We ran BEEF-vdW on rev-vdW-DF2 geometries on an ordered monolayer of the carboxylic acid C8H8O2 (R-COOH → RCOO* + H*, R = benzyl, H* on a surface anion) on bare AlN(10-10) (4.32 molecules per nm², 2 per cell) (remark: this kind of calculation missed its lab check; such changes were mostly too negative) and found that its ΔWF upon coating (vacuum-level offset, band bending not included) is -0.65 eV. When an ordered monolayer of the thiol C6HF5S (R-SH → RS* + H*, R = pentafluorophenyl, H* on a surface anion) on clean (001) surface of monoclinic HfO2 (surface density 2.53 molecules per nm², 2 in each cell) is calculated with r2SCAN+rVV10 on rev-vdW-DF2 geometries (remark: this kind of calculation missed its lab check; such changes were mostly too negative; the surface may rebuild to a lower form; includes a rearrangement of the surface), the ΔWF upon coating (vacuum-level offset, band bending not included) is 0.60 eV. We ran BEEF-vdW on rev-vdW-DF2 geometries on an ordered monolayer of the thiol C6H5F9S (R-SH → RS* + H*, R = 1H,1H,2H,2H-perfluorohexyl, H* on a surface anion) on clean anatase TiO2(101) surface (surface density 2.58 molecules per nm², 1 in each cell) (remark: this kind of calculation missed its lab check; such changes were mostly too negative; protons moved, so the layer isn't quite the equation's product) and found that its ΔWF upon coating (vacuum-level offset, band bending not included) is -0.58 eV. When an ordered monolayer of the sulfonic acid C6H6O3S (R-SO3H → RSO3* + ½ H2, R = phenyl) on clean Cu(100) (surface density 3.94 molecules per nm², 2 in each cell) is calculated with optB88-vdW on rev-vdW-DF2 geometries (remark: this kind of calculation missed its lab check; such changes were mostly too negative; noisy by about 0.05 eV), the change in work function after coating (Δφ) is -1.96 eV. When an ordered monolayer of the thiol C10H5F17S (R-SH → RS* + ½ H2, R = 1H,1H,2H,2H-perfluorodecyl) on bare Re(0001) (3.81 molecules per nm², 1 per cell) is calculated with rev-vdW-DF2 (remark: this kind of calculation missed its lab check; such changes were mostly too negative), the change in work function after coating (Δφ) is -0.42 eV. When an ordered monolayer of the alkene C10H20 (Si-H* + R-CH=CH2 → Si-CH2CH2R*, R = octyl) on Si(110), with one H on each top Si atom (3.19 molecules per nm², 2 per cell) is calculated with r2SCAN+rVV10 on rev-vdW-DF2 geometries (remark: this kind of calculation missed its lab check; such changes were mostly too negative), the ΔWF upon coating (vacuum-level offset, band bending not included) is -0.54 eV. We ran r2SCAN+rVV10 on rev-vdW-DF2 geometries on an ordered monolayer of C6H6O (R-OH → RO* + H*, R = phenyl, H* on a surface anion) on adsorbate-free rutile-type GeO2(110) (surface density 3.74 molecules per nm², 2 in each cell) (remark: this kind of calculation missed its lab check; sensitive to the slab's thickness; such changes were mostly too negative) and found that its ΔWF upon coating (vacuum-level offset, band bending not included) is -1.35 eV. When an ordered monolayer of the thiol C6H6S (R-SH → RS* + H*, R = phenyl, H* on a surface anion) on clean (001) surface of monoclinic ZrO2 (surface density 3.73 molecules per nm², 1 in each cell) is calculated with BEEF-vdW on rev-vdW-DF2 geometries (remark: this kind of calculation missed its lab check; such changes were mostly too negative; the surface may rebuild to a lower form), the ΔWF upon coating (vacuum-level offset, band bending not included) is -0.96 eV. When an ordered monolayer of the phosphonic acid C12H27O3P (R-PO(OH)2 → RPO3* + H2, R = dodecyl) on clean Al(111) (surface density 4.15 molecules per nm², 2 in each cell) is calculated with optB88-vdW on rev-vdW-DF2 geometries (remark: this kind of calculation missed its lab check; such changes were mostly too negative; noisy by about 0.05 eV; a thicker slab binds a little more weakly), the change in work function after coating (Δφ) is -1.05 eV. We ran rev-vdW-DF2 on an ordered monolayer of the carboxylic acid C12H24O2 (R-COOH → RCOO* + ½ H2, R = undecyl) on bare RuAl(110) (5.32 molecules per nm², 2 per cell) (remark: this kind of calculation missed its lab check; r2SCAN+rVV10's magnetism here may be an artefact; such changes were mostly too negative) and found that its change in work function after coating (Δφ) is -1.53 eV. We ran rev-vdW-DF2 on an ordered monolayer of the alkene C6H12 (C-H* + R-CH=CH2 → C-CH2CH2R*, R = butyl) on H-saturated diamond(111) with a single H bonded to each surface C atom (surface density 4.56 molecules per nm², 1 in each cell) (remark: this kind of calculation missed its lab check; such changes were mostly too negative) and found that its ΔWF upon coating (vacuum-level offset, band bending not included) is -0.44 eV. We ran optB88-vdW on rev-vdW-DF2 geometries on an ordered monolayer of the amine C6H7N (R-NH2 → RNH2*, R = phenyl) on clean Au(111) (surface density 3.92 molecules per nm², 2 in each cell) (remark: this kind of calculation missed its lab check; such changes were mostly too negative; noisy by about 0.05 eV; without the herringbone reconstruction; not every molecule is bonded to the surface) and found that its change in work function after coating (Δφ) is -1.34 eV. When an ordered monolayer of the carboxylic acid C19H38O2 (R-COOH → RCOO* + ½ H2, R = octadecyl) on clean Pd(111) (surface density 3.81 molecules per nm², 1 in each cell) is calculated with BEEF-vdW on rev-vdW-DF2 geometries (remark: this kind of calculation missed its lab check; r2SCAN+rVV10's magnetism here may be an artefact; such changes were mostly too negative), the change in work function after coating (Δφ) is -0.87 eV.